Computed values

Sr2ZrVO6 [P-1] / r2SCAN+U / electron effective mass along [100] 0.70 m₀ / electron effective mass at 14° from [111̄] 8.0 m₀
NaUCl₆ [C2/m] / r2SCAN+rVV10 / electron effective mass at 16° from [101] 4.3 m₀ / effective mass of electrons along the crystallographic b axis 13 m₀ / electron effective mass at 15° from [101̄] 16 m₀
K₃La₂BiS₆ [C2/m] / r2SCAN+rVV10 / electron mass 5° off the ab-plane normal 0.71 m₀ / electron effective mass me* at 5° from a 1.1 m₀ / effective mass of electrons along the crystallographic b axis 1.1 m₀
Er₂MoO₆ [C2/c] / r2SCAN meta-GGA / electron effective mass at 4° from the c axis 4.1 m₀ / effective electron mass at 4° to the a* axis 28 m₀ / effective mass of electrons along the crystallographic b axis 46 m₀